When interstitial Ag in beta-Si3N4 (space group P63/m) (charge -2, spin 1/2, about Cs symmetry, nucleus: N with 4 Si at 1.75 to 1.93 Å, 1.92 Å from the atom with the most spin) is calculated with DD-PBE0 on HSE06 geometries (remark: this charge is never the stable one), the isotropic hyperfine parameter A_iso of ¹⁴N is 7.08 MHz, the ¹⁴N dipolar HFCC A_dip (A∥ = A_iso + 2A_dip) is 4.41 MHz, the ¹⁴N nuclear quadrupole coupling constant is -1.15 MHz and the ∫(ρ↑ − ρ↓) dV over the atom's Voronoi cell is 0.086 electrons.

When the vacancy-B pair (V_N–B_Al) in AlN (aluminium nitride) (charge +2, spin 1/2, about Cs symmetry, nucleus: N with 4 Al at 1.85 to 1.92 Å, 1.85 Å from the atom with the most spin, mean of 2 alike) is calculated with r2SCAN on HSE06 geometries (remark: in a test radical the isotropic part was over 25% off the all-electron value), the isotropic hyperfine parameter A_iso of ¹⁴N is 6.99 MHz and the ¹⁴N dipolar HFCC A_dip (A∥ = A_iso + 2A_dip) is 1.67 MHz.

We ran PBEsol on HSE06 geometries on Si on B's site next to a vacancy of B in h-BN (space group P63/mmc) (at the measured lattice, charge -3, spin 1/2, about C1 symmetry, nucleus: N with 3 B at 1.44 to 1.47 Å, 3.27 Å from the atom with the most spin) and found that its isotropic hyperfine parameter A_iso of ¹⁴N is 5.74 MHz, its ¹⁴N dipolar HFCC A_dip (A∥ = A_iso + 2A_dip) is 1.18 MHz, its ¹⁴N nuclear quadrupole coupling constant is -0.14 MHz and its ∫(ρ↑ − ρ↓) dV over the atom's Voronoi cell is 0.031 electrons.